We ran r2SCAN on SrBa5O6 (No. 12) and found that its elongation ratio of the Wulff shape is 1.004, its equilibrium morphology flatness is 1, its relative area of the most exposed facet family in the Wulff construction is 67 %, its Wulff-averaged surface energy is 0.41 J m⁻², its formation energy ΔE_f for a 5 nm crystallite is -2.705 eV per atom and its ECS sphericity is 0.81.
When Tb4TeSe3 (No. 194) is calculated with r2SCAN+rVV10, the elongation ratio of the Wulff shape is 1.07, the equilibrium morphology flatness is 1, the Wulff-averaged surface energy is 0.99 J m⁻², the formation energy ΔE_f for a 5 nm crystallite is -1.780 eV per atom and the ECS sphericity is 0.94.
We ran r2SCAN+rVV10 on Rh3La2Si5 (No. 72) and found that its elongation ratio of the Wulff shape is 1.08, its equilibrium morphology flatness is 1.02, its relative area of the most exposed facet family in the Wulff construction is 21 %, its Wulff-averaged surface energy is 1.625 J m⁻², its formation energy ΔE_f for a 5 nm crystallite is -0.786 eV per atom and its ECS sphericity is 0.95.
We ran r2SCAN+rVV10 on Rb2Bi4Se7 (P21/m) and found that its elongation ratio of the Wulff shape is 1.14, its equilibrium morphology flatness is 1.021, its relative area of the most exposed facet family in the Wulff construction is 18 %, its Wulff-averaged surface energy is 0.38 J m⁻², its formation energy ΔE_f for a 5 nm crystallite is -0.642 eV per atom and its ECS sphericity is 0.93.
We ran r2SCAN+rVV10 on In3CuAs2Se2 (No. 115) and found that its elongation ratio of the Wulff shape is 1, its equilibrium morphology flatness is 1.75, its relative area of the most exposed facet family in the Wulff construction is 41 %, its Wulff-averaged surface energy is 0.56 J m⁻², its formation energy ΔE_f for a 5 nm crystallite is -0.312 eV per atom and its ECS sphericity is 0.87.
We ran r2SCAN on Hf4SiC2 (No. 63) and found that its elongation ratio of the Wulff shape is 1.1, its equilibrium morphology flatness is 1.029, its relative area of the most exposed facet family in the Wulff construction is 53 %, its Wulff-averaged surface energy is 2.08 J m⁻², its formation energy ΔE_f for a 5 nm crystallite is -0.625 eV per atom and its ECS sphericity is 0.89.
We ran r2SCAN on AlGa2Hf2 (No. 43) and found that its elongation ratio of the Wulff shape is 1.09, its equilibrium morphology flatness is 1.03, its relative area of the most exposed facet family in the Wulff construction is 23 %, its Wulff-averaged surface energy is 1.831 J m⁻², its formation energy ΔE_f for a 5 nm crystallite is -0.319 eV per atom and its ECS sphericity is 0.97.
When YTe (P63/mmc) is calculated with r2SCAN+rVV10, the elongation ratio of the Wulff shape is 1.14, the equilibrium morphology flatness is 1, the relative area of the most exposed facet family in the Wulff construction is 51 %, the Wulff-averaged surface energy is 0.85 J m⁻², the formation energy ΔE_f for a 5 nm crystallite is -1.359 eV per atom and the ECS sphericity is 0.94.
We ran r2SCAN on Er5P4Se (No. 71) and found that its elongation ratio of the Wulff shape is 1.02, its equilibrium morphology flatness is 1.012, its Wulff-averaged surface energy is 0.83 J m⁻², its formation energy ΔE_f for a 5 nm crystallite is -1.792 eV per atom and its ECS sphericity is 0.82.
When Y3InO6 (R-3) is calculated with r2SCAN, the elongation ratio of the Wulff shape is 1, the equilibrium morphology flatness is 1.04, the relative area of the most exposed facet family in the Wulff construction is 33 %, the Wulff-averaged surface energy is 1.35 J m⁻², the formation energy ΔE_f for a 5 nm crystallite is -3.199 eV per atom and the ECS sphericity is 0.92.
We ran r2SCAN on Sc3S4 (No. 139) and found that its elongation ratio of the Wulff shape is 1.36, its equilibrium morphology flatness is 1, its relative area of the most exposed facet family in the Wulff construction is 72 %, its Wulff-averaged surface energy is 0.58 J m⁻², its formation energy ΔE_f for a 5 nm crystallite is -2.064 eV per atom and its ECS sphericity is 0.80.
When Rh7B3 (No. 186) is calculated with r2SCAN, the elongation ratio of the Wulff shape is 1, the equilibrium morphology flatness is 1, the relative area of the most exposed facet family in the Wulff construction is 37 %, the Wulff-averaged surface energy is 2.23 J m⁻², the formation energy ΔE_f for a 5 nm crystallite is -0.068 eV per atom and the ECS sphericity is 0.98.
When MoScB4 (No. 71) is calculated with r2SCAN, the elongation ratio of the Wulff shape is 1.12, the equilibrium morphology flatness is 1.018, the relative area of the most exposed facet family in the Wulff construction is 67 %, the Wulff-averaged surface energy is 2.38 J m⁻², the formation energy ΔE_f for a 5 nm crystallite is -0.561 eV per atom and the ECS sphericity is 0.90.
When FeTa8 (No. 139) is calculated with r2SCAN, the elongation ratio of the Wulff shape is 1.01, the equilibrium morphology flatness is 1, the Wulff-averaged surface energy is 2.64 J m⁻², the formation energy ΔE_f for a 5 nm crystallite is 0.379 eV per atom and the ECS sphericity is 0.96.
We ran r2SCAN+rVV10 on Sb4As3Se (No. 6) and found that its elongation ratio of the Wulff shape is 1.06, its equilibrium morphology flatness is 1.23, its relative area of the most exposed facet family in the Wulff construction is 34 %, its Wulff-averaged surface energy is 0.343 J m⁻², its formation energy ΔE_f for a 5 nm crystallite is 0.080 eV per atom and its ECS sphericity is 0.90.
We ran r2SCAN on AlCo3Fe2 (No. 65) and found that its elongation ratio of the Wulff shape is 1.01, its equilibrium morphology flatness is 1.05, its Wulff-averaged surface energy is 2.64 J m⁻², its formation energy ΔE_f for a 5 nm crystallite is -0.082 eV per atom and its ECS sphericity is 0.94.
We ran r2SCAN on Sn2Ni2TiSc (No. 160) and found that its elongation ratio of the Wulff shape is 1, its equilibrium morphology flatness is 1.069, its relative area of the most exposed facet family in the Wulff construction is 23 %, its Wulff-averaged surface energy is 1.63 J m⁻², its formation energy ΔE_f for a 5 nm crystallite is -0.377 eV per atom and its ECS sphericity is 0.96.
When GaPtHf (No. 190) is calculated with r2SCAN, the elongation ratio of the Wulff shape is 1, the equilibrium morphology flatness is 1.17, the relative area of the most exposed facet family in the Wulff construction is 46.5 %, the Wulff-averaged surface energy is 1.87 J m⁻², the formation energy ΔE_f for a 5 nm crystallite is -0.793 eV per atom and the ECS sphericity is 0.96.
We ran r2SCAN+rVV10 on Pd4Mg3Si (No. 139) and found that its elongation ratio of the Wulff shape is 1.02, its equilibrium morphology flatness is 1, its Wulff-averaged surface energy is 1.37 J m⁻², its formation energy ΔE_f for a 5 nm crystallite is -0.506 eV per atom and its ECS sphericity is 0.93.
When GaInCu2Te4 (No. 82) is calculated with r2SCAN+rVV10, the elongation ratio of the Wulff shape is 1.12, the equilibrium morphology flatness is 1, the relative area of the most exposed facet family in the Wulff construction is 51 %, the Wulff-averaged surface energy is 0.51 J m⁻², the formation energy ΔE_f for a 5 nm crystallite is -0.205 eV per atom and the ECS sphericity is 0.92.
When AlCo6Sc12 (No. 204) is calculated with r2SCAN, the elongation ratio of the Wulff shape is 1, the equilibrium morphology flatness is 1, the Wulff-averaged surface energy is 1.517 J m⁻², the formation energy ΔE_f for a 5 nm crystallite is 0.025 eV per atom and the ECS sphericity is 0.99.
When Tl3Y5 (No. 193) is calculated with r2SCAN, the elongation ratio of the Wulff shape is 1, the equilibrium morphology flatness is 1.2, the relative area of the most exposed facet family in the Wulff construction is 24 %, the Wulff-averaged surface energy is 1.06 J m⁻², the formation energy ΔE_f for a 5 nm crystallite is -0.229 eV per atom and the ECS sphericity is 0.97.
We ran r2SCAN on ScNdGe (No. 139) and found that its elongation ratio of the Wulff shape is 1, its equilibrium morphology flatness is 1.418, its relative area of the most exposed facet family in the Wulff construction is 46 %, its Wulff-averaged surface energy is 1.04 J m⁻², its formation energy ΔE_f for a 5 nm crystallite is -0.622 eV per atom and its ECS sphericity is 0.90.
We ran r2SCAN on FeMn3Ge2 (No. 72) and found that its elongation ratio of the Wulff shape is 1.06, its equilibrium morphology flatness is 1.22, its Wulff-averaged surface energy is 1.207 J m⁻², its formation energy ΔE_f for a 5 nm crystallite is -0.016 eV per atom and its ECS sphericity is 0.91.